Crystal, System, Theory, Remark, C_Q (e²qQ/h) of ⁷¹Ga [MHz]
amorphous form of InGaZnO4, "Ga atom (bonded to 4 O; 3.42 Å from the defect) at an O vacancy (charge +2; the missing O was bonded to 1 In and 3 Zn; nearest metals Zn at 2.0 Å, Zn at 2.1 Å, In at 2.3 Å, Zn at 2.6 Å and In at 3.2 Å)", HSE06 on r2SCAN geometries, such values missed their lab check; a learned potential made the glass, -19.5